We ran PBEsol on r2SCAN+rVV10 geometries on a short-circuited W(110)/Hf0.5Zr0.5O2(001)/W(110) capacitor with a polar Pca2_1 film (film of 8 cation layers, cation-ordered alloy, lattice-matched bcc W, sharp interfaces and one domain, cubic fluorite as the P = 0 reference, first metal plane of the top electrode made of Nb, P up, toward the top interface) (remark: not checked against measurements) and found that its electric field in the film perpendicular to the interfaces (positive in the polarisation direction) is -1.1 MV/cm.